r2SCAN molecular dynamics run on O-modified TiN(100) (N → 2 O, 5.6 per nm²), initially bare, recoil ejection of TiO from the surface, kick along the outward normal to the group TiO as a whole with ligands that it shared with its neighbours, which has 1 Ti-N, 3 Ti-O and 1 O-Ti bonds to the surface and whose Ti is outermost, 0.71 nm² cell at 0 K, one trajectory after a recoil of 13.4 eV finished: instantaneous restoring force experienced by the TiO moiety at time 8.54 fs = 5.53 eV/Å, instantaneous restoring force experienced by the TiO moiety at time 18.08 fs = 4.43 eV/Å, instantaneous restoring force experienced by the TiO moiety at time 28.88 fs = 3.76 eV/Å, instantaneous restoring force experienced by the TiO moiety at time 39.78 fs = 3.20 eV/Å, instantaneous restoring force experienced by the TiO moiety at time 53.32 fs = 2.96 eV/Å, instantaneous restoring force experienced by the TiO moiety at time 69.94 fs = 2.22 eV/Å